Computed values

orthorhombic ordered RbAuSe0.5Te0.5 [Amm2, No. 38], (010) facet, thickness t = 3.5 Å by SG4 (remark: doubtful: the cells may differ in a second way, such as a distortion that only some of them made, so their differences needn't come from the stated change) => CBM depth below vacuum 2.42 eV
lithium yttrium arsenide Li3YAs2, (10-10)-oriented slab, ~11 Å thick, indexed on the ordered crystal's axes, outermost Li replaced by Ag by HSEsol => CBM depth below vacuum 4.60 eV
orthorhombic indium aluminum nitride InAl2N3 [Imm2, No. 44], (100) facet, thickness t = 9.6 Å by optB86b-vdW => CBM depth below vacuum 4.13 eV
monoclinic Bi2Ge2O7 [C2/m, No. 12], (110) facet, thickness t = 11.3 Å by HSE12 => CBM depth below vacuum 3.33 eV
tetragonal magnesium cyanamide [I-42d, No. 122], (110) facet, thickness t = 12.6 Å by HSE06 (remark: doubtful: the cells may differ in a second way, such as a distortion that only some of them made, so their differences needn't come from the stated change) => CBM depth below vacuum 1.83 eV
triclinic NaBH3 [P-1, No. 2], (110) facet, thickness t = 11.2 Å by HSE06 => CBM depth below vacuum 0.65 eV
magnesium zirconium nitride MgZrN2, (001)-oriented slab, ~11 Å thick ({11-20} of the parent hexagonal lattice), outermost Mg replaced by Cd by LDA => CBM depth below vacuum 2.55 eV
RbSrCl2Br [P4/mbm], (100) surface, 3.8 Å film by WC => CBM depth below vacuum 2.04 eV
orthorhombic MgB2C2 [Pnnm, No. 58], (001) facet, thickness t = 8.3 Å by r²SCAN => CBM depth below vacuum 3.52 eV
Ag2Ga2SSe3 [C2], (100) surface, 5.4 Å film by GGA-PBEsol => CBM depth below vacuum 4.67 eV
chromium(III) oxide, (010)-oriented slab, thickness t ≈ 8 Å by GGA-PBEsol (remark: not the ground state) => CBM depth below vacuum 3.83 eV
monoclinic niobium chromium telluride NbCrTe5 [P21/m, No. 11], (010) facet, thickness t = 9.3 Å by HISS (remark: doubtful) => CBM depth below vacuum 4.99 eV
orthorhombic zirconium tin selenide ZrSnSe4 [Imm2, No. 44], free-standing 2D crystal, 2-layer by vdW-DF-cx (remark: doubtful) => CBM depth below vacuum 5.38 eV
wolframite-type indium vanadate [P2/c, No. 13], (001) facet, thickness t = 4.9 Å by PBEsol+U => CBM depth below vacuum 5.17 eV
La4SSe5 [Immm], (100) surface, 4.3 Å film by GGA-PBEsol => CBM depth below vacuum 3.02 eV
orthorhombic rubidium thallium gold iodide RbTlAu2I4 [I222, No. 23], (010) facet, thickness t = 12.8 Å by GGA-PBEsol => CBM depth below vacuum 3.26 eV
arsenopyrite-type FeAsTe, (100) facet, thickness t = 11.2 Å by HSE06 => CBM depth below vacuum 4.21 eV
monoclinic tantalum tin oxide Ta2SnO6 [C2/m, No. 12], (110) facet, thickness t = 3.5 Å by HSE06 (remark: doubtful: the cell's symmetry or starting geometry may have kept it from a lower structure) => CBM depth below vacuum 3.53 eV
platinum(IV) sulfide, neutral Pt_S in a sheet, simulation box of 36 atoms by revTPSS (remark: doubtful) => CBM depth below vacuum 4.37 eV
RbLaS2 [R-3m], (11-20) surface, 6.4 Å film by GGA-PBEsol => CBM depth below vacuum 2.11 eV
CdHg2Zn2Te5 [I-4m2], (100) surface, 4.5 Å film by LDA => CBM depth below vacuum 3.42 eV
orthorhombic potassium cuprate(III) [Cmcm, No. 63], (100) facet, thickness t = 8.9 Å by r2SCAN+D3(BJ)-ATM => CBM depth below vacuum 2.98 eV
orthorhombic ordered Hg0.5Zn0.5Te [Pna21, No. 33], (100) facet, thickness t = 7.7 Å by r²SCAN => CBM depth below vacuum 3.87 eV
monoclinic TlHClBr [Cm, No. 8], (010) facet, thickness t = 10.0 Å by HLE17 => CBM depth below vacuum 2.69 eV
monoclinic Rb2TiBr4I2 [C2/m, No. 12], (010) facet, thickness t = 7.5 Å by GGA-PBEsol => CBM depth below vacuum 4.83 eV
tetragonal cesium thallium vanadium selenide Cs2TlVSe4 [I-42m, No. 121], (100) facet, thickness t = 8.4 Å by r²SCAN => CBM depth below vacuum 3.64 eV
monoclinic ordered GeSe0.75Te0.25 [P21/m, No. 11], free-standing 2D crystal, 2-layer by mBEEF => CBM depth below vacuum 3.70 eV
orthorhombic Cu2GeS2Te [Imm2, No. 44], (100) facet, thickness t = 7.8 Å by r2SCAN+rVV10 => CBM depth below vacuum 4.67 eV
monoclinic sodium thallium arsenide Na2TlAs [P21/m, No. 11], (010) facet, thickness t = 6.8 Å by GGA-PBEsol => CBM depth below vacuum 2.96 eV
hexagonal rubidium sodium phosphide Rb2NaP [P63/mmc, No. 194], (10-10) facet, thickness t = 13.7 Å by sX-LDA => CBM depth below vacuum 2.46 eV
rhombohedral ordered K0.5Na0.5HgBr3 [R-3, No. 148], (11-20) facet, thickness t = 7.1 Å by HSE12+SOC => CBM depth below vacuum 3.63 eV
orthorhombic ordered HgSe0.5Te0.5 [Pmn21, No. 31], (100) facet, thickness t = 6.7 Å by LAK => CBM depth below vacuum 4.30 eV